First-principles data

Fe₂YCaO₅ (space group P4/mmm, #123) by PBEsol → formation energy from the elements -2.23 eV per atom
In9SnBi2 (space group P4/mmm) by r2SCAN → formation energy from the elements 0.05 eV per atom
Pb₂ZnS₂Se (space group C2, #5) by PET-OMAD-S (machine-learned potential) → formation energy from the elements -0.53 eV per atom
AlB2-type tantalum diboride (space group P6/mmm, #191) by HSE06 (remark: doubtful: it includes the strain energy of another functional's geometry) → formation energy from the elements -0.72 eV per atom [experiment: formation enthalpy -52 kcal/mol (hexagonal)]